Calculated properties

Within r2SCAN molecular dynamics, the recoil ejection of Ge from the surface of bare Si0.5Ge0.5(100)-p(2×2) with asymmetric dimers (kick along the outward normal to the Ge atom, which has 3 Ge-Si bonds to the surface and lies 0.05 Å below the highest atom, 1.22 nm² cell at 0 K, one trajectory after a recoil of 8.459 eV) is found to have a maximum restoring force on the Ge atom of 3.41 eV/Å, a Ge rise at F_max of 1.12 angstrom, an ejection angle from the surface normal as the Ge clears the surface of 38 deg, a lateral KE of the ejected Ge as it comes clear of 0.46 eV, a kinetic energy of the substrate when Ge clears the surface of 0.59 eV and a max atomic displacement (slab atoms, at the time of Ge escape) of 1.13 angstrom.